Calculated properties

When monoclinic PbSi₃CGe₃(010) surface (space group Cm) (11.5 Å film) is calculated with DFT-PBEsol, the electronic DOS in a window of about ±0.2 eV centered on the Fermi energy is 0.299 states/eV per atom. When the (110) surface of Heusler ZrCo2Sn (space group Fm-3m) (4.4 Å film) is calculated with DFT-PBEsol, the electronic DOS in a window of about ±0.2 eV centered on the Fermi energy is 0.928 states/eV per atom and the largest on-site spin moment is 0.000 μB. When a (001) film of CrP (about 9 Å thick, with Sb for the outermost P) is calculated with DFT-PBE, the electronic DOS in a window of about ±0.2 eV centered on the Fermi energy is 0.768 states/eV per atom, the electron spin polarization in an energy window around EF is 3.92 % and the largest on-site spin moment is 1.881 μB. We ran DFT-PBE on a (001) slab of monoclinic magnesium zinc silicide (Mg₂ZnSi₂) (space group P2/c) (10.0 Å film) and found that its electronic DOS in a window of about ±0.2 eV centered on the Fermi energy is 0.136 states/eV per atom. We ran DFT-PBE on the (001) surface of Ti3CN2 (space group Immm) (18.2 Å film) and found that its electronic DOS in a window of about ±0.2 eV centered on the Fermi energy is 0.381 states/eV per atom. We ran DFT-PBE on CdI2-type palladium ditelluride(101̄0) surface (10.6 Å film) (remark: doubtful) and found that its electronic DOS in a window of about ±0.2 eV centered on the Fermi energy is 0.320 states/eV per atom. When a (111)-oriented film of ordered Mg₀.₇₅Cd₀.₂₅ (about 8 Å thick, with Ag for the outermost Cd) is calculated with DFT (LDA) (remark: doubtful), the electronic DOS in a window of about ±0.2 eV centered on the Fermi energy is 0.560 states/eV per atom. We ran DFT-PBE on a (100) slab of tetragonal hafnium cobalt nickel silicide (HfCoNiSi₂) (space group I4̄m2) (3.7 Å film) and found that its electronic DOS in a window of about ±0.2 eV centered on the Fermi energy is 0.574 states/eV per atom. We ran PBEsol+SOC on a (110)-oriented film of Hf-Ru compound HfRu (about 11 Å thick, with Li for the outermost Hf) and found that its electronic DOS in a window of about ±0.2 eV centered on the Fermi energy is 0.788 states/eV per atom. When rhombohedral calcium subnitride (space group R3̄m) is calculated with DFT-r2SCAN, the electronic DOS in a window of about ±0.2 eV centered on the Fermi energy is 0.267 states/eV per atom and the Fermi-surface average of vF is 5.171 10⁵ m/s. We ran DFT-PBE on tetragonal ordered Hf₀.₅Zr₀.₅C(110) surface (space group P4/mmm) (9.4 Å film) and found that its electronic DOS in a window of about ±0.2 eV centered on the Fermi energy is 0.177 states/eV per atom. We ran DFT-PBEsol on the (11-20) surface of TaPbSe2 (space group P-6m2) (7.0 Å film) (remark: doubtful) and found that its electronic DOS in a window of about ±0.2 eV centered on the Fermi energy is 0.396 states/eV per atom. When orthorhombic iron monoboride(001) surface (space group Pnma) (5.9 Å film) is calculated with DFT-PBE, the electronic DOS in a window of about ±0.2 eV centered on the Fermi energy is 0.598 states/eV per atom, the electron spin polarization in an energy window around EF is -50.26 % and the largest on-site spin moment is 1.963 μB. We ran DFT-PBE on rutile CrO2 (space group P42/mnm) and found that its electronic DOS in a window of about ±0.2 eV centered on the Fermi energy is 0.242 states/eV per atom, its electron spin polarization in an energy window around EF is 100 % and its largest on-site spin moment is 2.105 μB. When cubic Li-Mg-Ag compound LiMg₂Ag (space group Fm3̄m) is calculated with DFT-PBE, the electronic DOS in a window of about ±0.2 eV centered on the Fermi energy is 0.344 states/eV per atom and the Fermi-surface average of vF is 10.38 10⁵ m/s. We ran DFT-PBEsol on a (100) film of PdNiGe2 (about 9 Å thick (on the ordered crystal's own axes), with Co for the outermost Ni) and found that its electronic DOS in a window of about ±0.2 eV centered on the Fermi energy is 0.540 states/eV per atom. We ran WC on a (010) slab of monoclinic titanium vanadium cobalt silicide (TiVCo₂Si₂) (space group P2₁/m) (5.5 Å film) and found that its electronic DOS in a window of about ±0.2 eV centered on the Fermi energy is 1.305 states/eV per atom. We ran LDA (VWN) on α-titanium(0001) surface (7.0 Å film) and found that its electronic DOS in a window of about ±0.2 eV centered on the Fermi energy is 2.146 states/eV per atom. When orthorhombic vanadium(II) sulfide(001) surface (space group Pnma) (8.6 Å film) is calculated with DFT-PBEsol, the electronic DOS in a window of about ±0.2 eV centered on the Fermi energy is 0.895 states/eV per atom. We ran DFT-r2SCAN on a (100)-oriented film of Ni-Pt compound NiPt (about 9 Å thick ({111} on the underlying cubic axes), with Ru for the outermost Pt) and found that its electronic DOS in a window of about ±0.2 eV centered on the Fermi energy is 1.091 states/eV per atom, its electron spin polarization in an energy window around EF is -52.29 % and its largest on-site spin moment is 1.701 μB. We ran DFT-PBEsol on a (001) film of NbB (about 8 Å thick) (remark: doubtful) and found that its electronic DOS in a window of about ±0.2 eV centered on the Fermi energy is 0.278 states/eV per atom. We ran DFT-PBEsol on a (111)-oriented film of Nb-Cd compound NbCd₃ (about 12 Å thick, with Pb for the outermost Cd) and found that its electronic DOS in a window of about ±0.2 eV centered on the Fermi energy is 0.626 states/eV per atom. We ran DFT-PBE on tetragonal Ti-Au compound TiAu₄ (space group I4/m) (remark: doubtful) and found that its electronic DOS in a window of about ±0.2 eV centered on the Fermi energy is 0.463 states/eV per atom. We ran DFT-r2SCAN on orthorhombic elemental gallium (space group Cmce) and found that its electronic DOS in a window of about ±0.2 eV centered on the Fermi energy is 0.190 states/eV per atom. We ran vdW-DF2 on tetragonal copper monoxide(101) surface (space group P4₂/mmc) (7.6 Å film) and found that its electronic DOS in a window of about ±0.2 eV centered on the Fermi energy is 0.680 states/eV per atom. We ran DFT-PBE on the (110) surface of rock-salt ZrN (space group Fm-3m) (19.3 Å film) and found that its electronic DOS in a window of about ±0.2 eV centered on the Fermi energy is 0.367 states/eV per atom. We ran DFT-PBE on cubic Fe-W compound FeW₃(110) surface (space group Fm3̄m) (8.7 Å film) and found that its electronic DOS in a window of about ±0.2 eV centered on the Fermi energy is 0.971 states/eV per atom, its electron spin polarization in an energy window around EF is 1.74 % and its largest on-site spin moment is 2.162 μB. When orthorhombic Fe-Co-Ni compound FeCoNi (space group Imm2) is calculated with RPBE, the electronic DOS in a window of about ±0.2 eV centered on the Fermi energy is 1.098 states/eV per atom, the Fermi-surface average of vF is 2.564 10⁵ m/s, the electron spin polarization in an energy window around EF is -71.73 % and the largest on-site spin moment is 2.612 μB. When rhombohedral tantalum titanium silicide (TaTiSi₂) (space group R3̄m) is calculated with DFT-PBE, the electronic DOS in a window of about ±0.2 eV centered on the Fermi energy is 0.597 states/eV per atom and the Fermi-surface average of vF is 4.070 10⁵ m/s. We ran revPBE+D3(BJ) on orthorhombic copper dialuminide(010) surface (space group Cmmm) (11.6 Å film) and found that its electronic DOS in a window of about ±0.2 eV centered on the Fermi energy is 0.370 states/eV per atom. When a two-dimensional crystal of 1T-titanium(IV) selenide (4 layers) is calculated with PBE+D3(BJ), the electronic DOS in a window of about ±0.2 eV centered on the Fermi energy is 0.306 states/eV per atom. We ran DFT-PBEsol on the (001) surface of rock-salt NbC (space group Fm-3m) (4.4 Å film) and found that its electronic DOS in a window of about ±0.2 eV centered on the Fermi energy is 0.364 states/eV per atom.